Computed values

[ωB97M(2)//PBE0-D3(BJ)] gas-phase reaction Zn(NEt2)2 → Zn(NHEt)(NEt2) + C2H4 (remark: not checked against measurements): activation enthalpy at 298 K (one step) = 267.7 kJ/mol